formula, space group, case, theory, result
rhombohedral HfSeH2, R3m, -, HSE06 hybrid DFT, lattice constant a 3.473 Å; lattice constant c 13.69 Å; density 9.038 g/cm³; mean distance to the nearest neighbour 2.166 Å; shortest distance from Se to its first shell of neighbours 2.552 Å; longest distance from Se to its first shell of neighbours 3.194 Å
TiP2O6F2, P-3m1, -1.5% biaxial strain in the (0001) plane, HSE06+D3, lattice constant a 5.139 Å; density 2.879 g/cm³; mean distance to the nearest neighbour 1.540 Å; shortest distance from P to its first shell of neighbours 1.494 Å; longest distance from P to its first shell of neighbours 1.541 Å; strain normal to the (0001) plane 2.222 %